Crystal	Symmetry	System	Method	Remark	E_form [eV]
monoclinic ordered PbS₀.₇₅Se₀.₂₅	P2/m	neutral sulfur vacancy defect (VS) (site 2 of 3), 32-atom cell, chemical potentials of the pure elements	rVV10	-	2.47
rhombohedral RhCo₂Al₄	R3̄m	neutral rhodium vacancy defect (VRh), 28-atom cell, chemical potentials of the pure elements	PET-OMat-S (machine-learned potential)	-	2.38
tetragonal Hf₉In₂Al	P4/mmm	neutral indium vacancy defect (VIn), 24-atom cell, chemical potentials of the pure elements	optB88-vdW	doubtful: it includes the strain energy of another functional's geometry	3.14
tetragonal NbPd₄	I4/m	neutral palladium vacancy defect (VPd), supercell of 40 atoms, under niobium-rich conditions	PBEsol	-	1.45
hexagonal AuCu₃	P6₃/mmc	neutral gold vacancy defect (VAu), supercell of 24 atoms, under gold-rich conditions	PET-OMat-S (machine-learned potential)	-	1.55
orthorhombic SrHf₂N₃	Immm	neutral nitrogen vacancy defect (VN) (4-fold site), 30-atom cell, chemical potentials of the pure elements	r2SCAN+SOC	doubtful: it includes the strain energy of another functional's geometry	4.24
ordered ZrSe₁.₅Te₀.₅	-	neutral tellurium vacancy defect (VTe) in a sheet, 36-atom cell, chemical potentials of the pure elements	PET-OMat-S (machine-learned potential)	-	1.46
tetragonal Pd₈Au	I4/mmm	neutral gold on the palladium site (AuPd) (next to 2 Au and 10 Pd), supercell of 27 atoms, under gold-rich conditions	BEEF-vdW	doubtful: it includes the strain energy of another functional's geometry	-0.01